With r2SCAN+U, we obtain for a randomly mixed alloy of Sr$_{1.333}$Ba$_{0.667}$Ti$_6$O$_{13}$ in C2/m a V/N of 13 Å^3/atom.

Calculations on the (11$\bar{2}$0) facet of Ca$_3$O$_6$Ta in R$\bar{3}$ (O-terminated, with Ca beneath) with r²SCAN yield a work function φ of 5.5 eV.

With r²SCAN, we obtain for the (0001) facet of Cu$_2$LaSi$_2$Sr in P$\bar{3}$m1 (terminated by half a layer of Sr, with CuSi beneath) a mean tensile surface stress (τ$_{11}$ + τ$_{22}$)/2 of 0.0 N/m.

Calculations on the (111) facet of rock-salt DySe (terminated by half a layer of Se, with Dy beneath) with r²SCAN yield a mean tensile surface stress (τ$_{11}$ + τ$_{22}$)/2 of 1.4 N/m.